- cubic Au1 O6 Sc1 Sr2 in Fm-3m: SevenNet-l3i5 (machine-learned potential) volume 13 Å3/atom